## a-InZnO (In:Zn = 1:1), In atom (with a share of the trapped electrons; neighbours O at 2.12, 2.23, 2.36 and 2.39 Å; nearest metal Zn at 2.63 Å; 1.79 Å from the defect) at an O vacancy with one H 4.1 Å away (charge -1; as H on metal; the missing O was bonded to 2 In and 2 Zn; the metals nearest to the vacant site are Zn at 1.6 Å, In at 1.8 Å, In at 2.5 Å, In at 3.1 Å and Zn at 3.3 Å)
LAK on r2SCAN geometries results
remark: such values missed their lab check, which had only other elements; a learned potential made the glass; metals trap two of the electrons, and in HSE06 such forms are almost never as stable as charge +1
indium-115 quadrupolar coupling C_Q: -329 MHz
electric field gradient asymmetry parameter: 0.53

## a-InZnO (In:Zn = 5:1), In atom (bonded to 6 O at 2.07 to 2.31 Å), defect-free, melt-quenched sample 3
LAK on r2SCAN geometries results
remark: such values missed their lab check, which had only other elements; a learned potential made the glass
indium-115 quadrupolar coupling C_Q: -237 MHz

## a-InGaO (In:Ga = 2:1), In atom (bonded to 5 O; 3.94 Å from the defect) at an O vacancy (charge 0; the missing O was bonded to 2 In and 1 Ga; nearest metals In at 1.7 Å, In at 1.9 Å, Ga at 2.0 Å, In at 3.6 Å and In at 3.8 Å)
DFT-r2SCAN results
remark: such values missed their lab check, which had only other elements; a learned potential made the glass
indium-115 quadrupolar coupling C_Q: 322 MHz
electric field gradient asymmetry parameter: 0.82

## a-InGaO (In:Ga = 1:1), In atom (bonded to 6 O; 3.78 Å from the defect) at interstitial H (charge +1; as a hydroxyl; nearest metals In at 2.4 Å, Ga at 2.4 Å, Ga at 2.5 Å, In at 2.6 Å and In at 3.8 Å)
DFT-r2SCAN results
remark: such values missed their lab check, which had only other elements; a learned potential made the glass
indium-115 quadrupolar coupling C_Q: -231 MHz
electric field gradient asymmetry parameter: 0.19

## amorphous In-Ga-Zn oxide (In:Ga:Zn = 5:1:6), In atom (bonded to 6 O at 2.09 to 2.26 Å), defect-free, quenched sample 7
LAK on r2SCAN geometries results
remark: such values missed their lab check, which had only other elements; a learned potential made the glass
indium-115 quadrupolar coupling C_Q: 121 MHz

## amorphous In-Ga-Zn-O (In:Ga:Zn = 3:1:1), In atom (bonded to 6 O; 3.37 Å from the defect) at interstitial H (charge -1; as H on metal; nearest metals Zn at 1.6 Å, In at 2.0 Å, In at 2.7 Å, Ga at 3.1 Å and In at 3.4 Å)
LAK on r2SCAN geometries results
remark: such values missed their lab check, which had only other elements; a learned potential made the glass; usually not the lowest form at this charge
indium-115 quadrupolar coupling C_Q: -185 MHz

## am-In2O3, In atom (bonded to 5 O; to 6 O without the defect; 2.37 Å from the defect) at an O vacancy (charge +2; the missing O was bonded to 4 In; nearest metals In at 2.4 Å, In at 2.4 Å, In at 2.4 Å, In at 2.5 Å and In at 3.1 Å)
DFT-r2SCAN results
remark: such values missed their lab check, which had only other elements; a learned potential made the glass
indium-115 quadrupolar coupling C_Q: -392 MHz
electric field gradient asymmetry parameter: 0.89

## a-InGaO (In:Ga = 1:2), In atom (bonded to 6 O at 2.10 to 2.48 Å), defect-free, melt-quenched sample 7
r2SCAN with semicore states results
remark: such values missed their lab check, which had only other elements; a learned potential made the glass
indium-115 quadrupolar coupling C_Q: 375 MHz

## amorphous In-Ga-Zn-O (In:Ga:Zn = 1:1:4), In atom (with a share of the trapped electrons; neighbours O at 2.17, 2.28, 2.29 and 2.44 Å; H at 2.02 Å; nearest metal In at 2.80 Å; 2.02 Å from the defect) at an O vacancy with one H 3.6 Å away (charge -1; as H on metal; the missing O was bonded to 2 In and 2 Zn; the metals nearest to the vacant site are In at 1.8 Å, In at 2.1 Å, Zn at 2.3 Å, Zn at 2.4 Å and In at 3.5 Å)
LAK on r2SCAN geometries results
remark: such values missed their lab check, which had only other elements; a learned potential made the glass; it may ionize in a larger cell; metals trap two of the electrons, and in HSE06 such forms are almost never as stable as charge +1
indium-115 quadrupolar coupling C_Q: -188 MHz
electric field gradient asymmetry parameter: 0.71

## amorphous In-Ga oxide (In:Ga = 3:1), In atom (bonded to 6 O; 3.52 Å from the defect) at an O vacancy holding one H (charge +1; as H on metal; the missing O was bonded to 4 In; nearest metals In at 2.2 Å, In at 2.4 Å, In at 2.6 Å, In at 2.7 Å and Ga at 2.9 Å)
HSE06 on r2SCAN geometries results
remark: such values missed their lab check, which had only other elements; a learned potential made the glass
indium-115 quadrupolar coupling C_Q: 179 MHz

## amorphous In-Ga-Zn-O (In:Ga:Zn = 2:3:1), In atom (bonded to 5 O at 2.10 to 2.20 Å), defect-free, melt-quenched sample 7
r2SCAN with semicore states results
remark: such values missed their lab check, which had only other elements; a learned potential made the glass
indium-115 quadrupolar coupling C_Q: 224 MHz

## amorphous In-Ga-Zn-O (In:Ga:Zn = 2:1:3), In atom (bonded to 4 O; 3.06 Å from the defect) at interstitial H (charge -1; as H on metal; nearest metals Zn at 1.6 Å, In at 1.9 Å, In at 3.1 Å, In at 3.3 Å and Zn at 3.5 Å)
HSE06 on r2SCAN geometries results
remark: such values missed their lab check, which had only other elements; a learned potential made the glass; usually not the lowest form at this charge
indium-115 quadrupolar coupling C_Q: -136 MHz

## amorphous In-Ga-Zn-O (In:Ga:Zn = 4:1:1), In atom (bonded to 6 O at 2.10 to 2.28 Å), defect-free, melt-quenched sample 5
LAK on r2SCAN geometries results
remark: such values missed their lab check, which had only other elements; a learned potential made the glass
indium-115 quadrupolar coupling C_Q: -203 MHz

## a-InZnO (In:Zn = 2:1), In atom (bonded to 5 O; to 6 O without the defect; 2.99 Å from the defect) at an O vacancy (charge +2; the missing O was bonded to 2 In and 1 Zn; nearest metals In at 2.1 Å, Zn at 2.4 Å, In at 3.0 Å, Zn at 3.0 Å and In at 3.2 Å)
LAK on r2SCAN geometries results
remark: such values missed their lab check, which had only other elements; a learned potential made the glass; includes a lasting rearrangement of the glass
indium-115 quadrupolar coupling C_Q: -164 MHz

## amorphous In-Ga-Zn-O (In:Ga:Zn = 1:4:1), In atom (with a share of the trapped electrons; neighbours O at 2.15, 2.16, 2.23 and 2.32 Å; nearest metal Ga at 2.97 Å; 1.83 Å from the defect) at an O vacancy (charge 0; the missing O was bonded to 1 In and 2 Ga; nearest metals Ga at 1.8 Å, In at 1.8 Å, Ga at 2.6 Å, Ga at 3.3 Å and Ga at 3.3 Å)
DFT-r2SCAN results
remark: such values missed their lab check, which had only other elements; a learned potential made the glass
indium-115 quadrupolar coupling C_Q: -93 MHz
electric field gradient asymmetry parameter: 0.44

## amorphous InGaZnO4 of low density (5.53 g/cm³), In atom (neighbours O at 2.08, 2.13 and 2.26 Å; H at 1.69 Å; nearest metal Ga at 3.37 Å; 1.69 Å from the defect) at an O vacancy with one H 2.7 Å away (charge -1; as H on metal; the missing O was bonded to 2 In and 1 Zn; the metals nearest to the vacant site are Zn at 1.7 Å, In at 1.7 Å, In at 2.3 Å, Zn at 3.2 Å and In at 3.3 Å)
LAK on r2SCAN geometries results
remark: such values missed their lab check, which had only other elements; a learned potential made the glass; metals trap two of the electrons, and in HSE06 such forms are almost never as stable as charge +1
indium-115 quadrupolar coupling C_Q: -584 MHz
electric field gradient asymmetry parameter: 0.55